{"compound": "V2Al5", "space_group": "P4/mbm", "method": "r²SCAN", "d(log moment)/d(log volume)": 1.67, "bulk modulus [GPa]": 103}
{"compound": "V7S8", "space_group": "P-1", "method": "r²SCAN", "d(log moment)/d(log volume)": 0.61, "bulk modulus [GPa]": 92.4}
{"compound": "YRu2GaC", "space_group": "Cmcm", "method": "r²SCAN", "d(log moment)/d(log volume)": 2.58, "bulk modulus [GPa]": 167}
{"compound": "Ti3FeAs2", "space_group": "P-4m2", "method": "r²SCAN", "d(log moment)/d(log volume)": 1.46, "bulk modulus [GPa]": 144}
{"compound": "Fe5Pt6Ge", "space_group": "Immm", "method": "r²SCAN", "d(log moment)/d(log volume)": 0.34, "bulk modulus [GPa]": 212}
{"compound": "SrCoRhGe2", "space_group": "I-4m2", "method": "r²SCAN", "d(log moment)/d(log volume)": 6.22, "bulk modulus [GPa]": 75.4}
{"compound": "Ni12Ga3As", "space_group": "P4/mmm", "method": "r²SCAN", "d(log moment)/d(log volume)": 1.73, "bulk modulus [GPa]": 204}
{"compound": "Sc3Au2", "space_group": "P4/mbm", "method": "r²SCAN", "d(log moment)/d(log volume)": -1.48, "bulk modulus [GPa]": 98.7}
{"compound": "TiMo3Fe8", "space_group": "P3m1", "method": "r²SCAN", "d(log moment)/d(log volume)": 1.10, "bulk modulus [GPa]": 183}
{"compound": "Sc2FeGe2", "space_group": "Pbam", "method": "r²SCAN", "d(log moment)/d(log volume)": 1.23, "bulk modulus [GPa]": 98.2}
{"compound": "Sc3Al2", "space_group": "P4_2/mnm", "method": "r²SCAN", "d(log moment)/d(log volume)": 0.38, "bulk modulus [GPa]": 76.5}
{"compound": "MgTiNiRh", "space_group": "F-43m", "method": "r²SCAN", "d(log moment)/d(log volume)": 9.36, "bulk modulus [GPa]": 153}
{"compound": "FeCr3(PO4)6", "space_group": "P1", "method": "r2SCAN+U", "d(log moment)/d(log volume)": 0.35, "bulk modulus [GPa]": 59.3}
{"compound": "Ba4Sr5Ca3", "space_group": "P-1", "method": "r²SCAN", "d(log moment)/d(log volume)": -0.06, "bulk modulus [GPa]": 11.4}
{"compound": "SrPtSbO6", "space_group": "P312", "method": "r²SCAN", "d(log moment)/d(log volume)": 0.03, "bulk modulus [GPa]": 92.9}
{"compound": "Ba2MnPd3As4", "space_group": "P-4m2", "method": "r²SCAN", "d(log moment)/d(log volume)": 0.42, "bulk modulus [GPa]": 77.3}
{"compound": "Sm5Ga3", "space_group": "P4/ncc", "method": "r²SCAN", "remark": "4f moments left out", "d(log moment)/d(log volume)": -2.98, "bulk modulus [GPa]": 53.9}
{"compound": "V3Fe4", "space_group": "R-3", "method": "r²SCAN", "d(log moment)/d(log volume)": 1.94, "bulk modulus [GPa]": 129}
{"compound": "Nb6VRh", "space_group": "I4/mmm", "method": "r²SCAN", "d(log moment)/d(log volume)": 16.0, "bulk modulus [GPa]": 177}
{"compound": "YNbFe4", "space_group": "F-43m", "method": "r²SCAN", "d(log moment)/d(log volume)": 1.11, "bulk modulus [GPa]": 119}
{"compound": "TiCo2Rh", "space_group": "P4/mmm", "method": "r²SCAN", "d(log moment)/d(log volume)": 0.67, "bulk modulus [GPa]": 194}
{"compound": "Fe8Co2Ge", "space_group": "C2/m", "method": "r²SCAN", "d(log moment)/d(log volume)": 0.59, "bulk modulus [GPa]": 167}
{"compound": "VFeB3", "space_group": "Cmcm", "method": "r²SCAN", "d(log moment)/d(log volume)": 2.68, "bulk modulus [GPa]": 273}
{"compound": "Hf2ZrCoIr2Al3", "space_group": "Amm2", "method": "r²SCAN", "d(log moment)/d(log volume)": 1.27, "bulk modulus [GPa]": 165}
{"compound": "Zr3Co2Pd", "space_group": "P4/mmm", "method": "r²SCAN", "d(log moment)/d(log volume)": 1.48, "bulk modulus [GPa]": 135}
{"compound": "CrMnRh4Ga2", "space_group": "P4/mmm", "method": "r²SCAN", "d(log moment)/d(log volume)": 0.55, "bulk modulus [GPa]": 203}
{"compound": "La9In4", "space_group": "I4/m", "method": "r²SCAN", "d(log moment)/d(log volume)": 3.20, "bulk modulus [GPa]": 36.0}
{"compound": "Zr2PdAl3", "space_group": "R-3m", "method": "r²SCAN", "d(log moment)/d(log volume)": 0.90, "bulk modulus [GPa]": 132}
{"compound": "CaFeNiAs2", "space_group": "I-4m2", "method": "r²SCAN", "d(log moment)/d(log volume)": 0.71, "bulk modulus [GPa]": 57.2}
{"compound": "Co4Pt", "space_group": "Imma", "method": "r²SCAN", "d(log moment)/d(log volume)": 0.44, "bulk modulus [GPa]": 221}
{"compound": "YZrCo8B2", "space_group": "Cmmm", "method": "r²SCAN", "d(log moment)/d(log volume)": 1.12, "bulk modulus [GPa]": 178}
{"compound": "Sr5Zn3", "space_group": "I4/mcm", "method": "r²SCAN", "d(log moment)/d(log volume)": 0.10, "bulk modulus [GPa]": 21.6}